Computed values

| crystal | case | theory | remark | diffusion barrier E_m along [010] [eV] | activation energy Q for [010] diffusion, formation plus migration, at exact stoichiometry and 300 °C [eV] | activation energy for migration across [010] [eV] | total activation energy of diffusion (E_form + E_mig), direction perpendicular to [010], stoichiometric crystal at 300 °C [eV] |
|---|---|---|---|---|---|---|---|
| aluminum adatom on the mixed aluminum–zirconium-terminated (10-11) face of Zr4Al3 in the P6/mmm structure | outermost atoms shifted to the lowest-energy configuration found without enlarging the as-cut cell | PBEsol | the same calculation in r2SCAN missed its lab check on pure metals' adatoms | 0.22 | 1.20 | 1.07 | 2.06 |